Computed values

[DFT-r2SCAN] Hf1 Se4 Ti1 [P-4m2, tetragonal]: volume = 22.6 Å³/atom
[DFT-PBEsol] N4 Nb1 Ta3 [C2, monoclinic], +1.12% [010]/[100] shear strain (remark: doubtful): electron effective mass m* = 0.49 m0
[DFT-PBEsol] C6 Ca1 La1 Ni2 [Fm-3m, cubic]: density of electronic states g(E) within roughly 0.2 eV on either side of the Fermi level = 0.877 states/eV per atom
[rev-vdW-DF2] Sn4SSe3 [Pm]: formation energy per atom = -0.50 eV per atom
[MACE-MPA-0 (machine-learned potential)] Au1 Bi2 Cu1 Fe2 [P-4m2, tetragonal] (remark: doubtful: it relaxed to a cell whose proportions differ from the given one's by over 8%): volume = 18.9 Å³/atom
[DFT-PBE] B1 Co1 Fe1 [Pbcm, orthorhombic]: volume = 8.9 Å³/atom
[DFT-PBE] K1 O6 Sc1 Ti2 [Amm2, orthorhombic], at 10 GPa: hole conductivity effective mass (directional harmonic mean) = 1.556 m0
[SevenNet-0 (machine-learned potential)] Au3 Cu1 Sn4 [Pmma, orthorhombic], under uniaxial strain of +1% in the [001] direction: volume = 22.8 Å³/atom
[DFT (LDA)] Ge9 Si1 [R3m, rhombohedral], under uniaxial strain of +2% in the [11-20] direction: average lateral strain = -0.401 %
[r2SCAN+rVV10] F2 Ge1 Ni2 O4 [Pnma, orthorhombic]: calculated bandgap energy = 0.21 eV
[DFT-PBE] calcite-type VBO3, +1.2% biaxial strain parallel to (0001): density of electronic states g(E) within roughly 0.2 eV on either side of the Fermi level = 0.405 states/eV per atom, spin polarisation of the electronic states near the Fermi level = 100 %, largest atomic spin magnetic moment = 1.913 μ_B
[DFT-PBEsol] Ba1 Hf1 O6 Sr1 Ti1 [Pmmm, orthorhombic], -1% biaxial strain parallel to (100): unit cell dimension a = 4.075 Å, unit-cell parameter b = 5.631 Å, cell parameter along the c axis = 5.634 Å, ρ = 7.030 g/cm^3, mean distance to the closest neighbouring atom = 2.141 Å, shortest Ba nearest-neighbour distance = 2.815 Å
[revPBE] Hf3 Nb1 O8 [P-4m2, tetragonal] (remark: doubtful): density of electronic states g(E) within roughly 0.4 eV on either side of the Fermi level = 0.261 states/eV per atom
[DFT-r2SCAN] Co2Al5 [P63/mmc], +3% biaxial strain in the (0001) plane: unit cell dimension a = 7.833 Å, cell parameter along the c axis = 7.410 Å, ρ = 4.264 g/cm^3, mean distance to the closest neighbouring atom = 2.417 Å, shortest Co nearest-neighbour distance = 2.366 Å, longest Co–X distance (X = first-shell neighbor) = 3.011 Å [observed: unstrained Co2Al5 (D8_11 (Co2Al5 type), P63/mmc): a = 7.66, c = 7.59 Å; unstrained Co2Al5 (P63/mmc): density 4.329 g/cm³ (X-ray)]
[DFT-PBEsol] Al1 As2 Ga1 [P3m1, trigonal], +4.5% biaxial strain parallel to (0001): strain energy per atom = 42.99 meV/atom, avg. in-plane stress (+ = tension) = 6.163 GPa
[DFT-r2SCAN] Cd5 Mg1 S6 [P31m, trigonal], under uniaxial strain of +3% in the [0001] direction: volume = 25.2 Å³/atom
[PBE+D3(BJ)] Mg1 O1 [Fm-3m, cubic]: electron effective mass m* = 0.35 m0
[DFT (LDA)] I2 Lu1 Nb1 P2 [Pm, monoclinic]: electron effective mass m* = 0.91 m0
[TPSS] Br2 Cl3 Rb5 [Immm, orthorhombic]: calculated min. direct gap = 5.047 eV
[DFT-PBE] B2 IrTi: density of electronic states g(E) within roughly 0.2 eV on either side of the Fermi level = 1.738 states/eV per atom
[DFT-PBE] Tm3Fe4Si4 [Immm] (remark: 4f levels left out): calculated E_CBM − E_VBM over the mesh k-points only (may exceed the true Eg, taken as 0 if below 0.1 eV) = 0.00 eV
[PET-OMAD-S (machine-learned potential)] Pt1 Si8 Ti6 Zr1 [Pm, monoclinic]: volume = 14.9 Å³/atom
[DFT-PBEsol] Ga1 N3 Sc2 [P-3m1, trigonal]: ρ = 5.288 g/cm^3, mean distance to the closest neighbouring atom = 2.184 Å, unit cell dimension a = 3.124 Å, cell parameter along the c axis = 14.99 Å, average Ga-site bond length (6 nearest neighbors) = 2.156 Å
[PBE+D3(BJ)] S1 Se3 W2 [P2/m, monoclinic], +1% biaxial strain parallel to (001): longest S–X distance (X = first-shell neighbor) = 2.419 Å, out-of-plane strain ε⊥ for the (001) orientation = -0.373 %